First-principles data

| crystal | system | functional | nuclear quadrupole coupling constant (NQCC) of gallium-69 [MHz] | N↑ − N↓ in the atom's Voronoi cell [electrons] |
|---|---|---|---|---|
| hexagonal gallium nitride | gallium-site strontium (Sr$_{Ga}$), charge +1, spin 1, about Cs symmetry, nucleus: Ga with 4 N at 1.91 to 1.96 Å, 1.96 Å from the atom with the most spin, mean of 2 alike | PBEsol on HSE06 geometries | 14.9 | -0.002 |
| monoclinic gallium oxide | gallium-site manganese (Mn$_{Ga}$), charge -1, spin 5/2, on the Ga site with 6 O at a mean 2.00 Å, about Cs symmetry, nucleus: Ga with 4 O at 1.84 Å, 3.49 Å from the atom with the most spin, mean of 2 alike | r2SCAN on HSE06 geometries | -15.2 | 0.003 |